{"compound": "(10-10)-oriented Zn3NiZr2 surface", "space_group": "#194", "system": "13.2 Å film", "method": "HSE", "WF [eV]": 3.7}
{"compound": "(111)-oriented AuCu3-type Al3U surface", "system": "9.7 Å film", "method": "GGA-PBEsol", "remark": "not the ground state; doubtful", "average DOS within approximately ±0.2 eV of the Fermi level [states/eV per atom]": 1.966, "spin polarization around the Fermi energy [%]": 12.14, "maximum local spin moment [Bohr magnetons]": 2.166}
{"compound": "(100)-oriented ZnPdIrCa2 surface", "space_group": "#44", "system": "8.3 Å film", "method": "r²SCAN", "calculated band gap [eV]": 0.0}
{"compound": "NaCl-type HfC", "system": "F substituting for C (F_C), 6.25% F", "method": "HSE", "average DOS within approximately ±0.4 eV of the Fermi level [states/eV per atom]": 0.152}
{"compound": "ordered Hf0.8Zr0.2S0.4Se1.6", "space_group": "#156", "system": "Sc substituting for Hf (Sc_Hf) (site 4 of 4), 1 in 12", "method": "HSE06+D3(BJ)", "remark": "doubtful: the k-mesh, or the interpolation on it, may be too coarse", "calculated maximum bandgap in the neighbourhood of the Fermi energy [eV]": 0.548}
{"compound": "CoNiCu2", "space_group": "P3m1", "method": "N12", "remark": "doubtful: it includes the strain energy of another functional's geometry", "formation energy from the elements [eV/atom]": 0.1}
{"compound": "AlNb2C MAX phase", "space_group": "#194", "system": "Ni substituting for Al (Ni_Al), 1 in 8", "method": "r²SCAN", "unit cell dimension a [Å]": 3.106, "lattice parameter c [Å]": 13.86, "average distance from the dopant site to its 12 nearest neighbors [Å]": 2.970, "relative change in volume per atom [%]": -0.420}
{"compound": "Al2PtBa", "space_group": "#160", "method": "GGA-PBEsol", "formation energy from the elements [eV/atom]": -0.7}